Formula & Space group & Method & Remark & Top optical phonon [cm⁻¹] \\
\hline
tetragonal AgFr$_2$SbBr$_2$Cl$_4$ & I4/mmm & PBEsol & without LO-TO splitting & 241 \\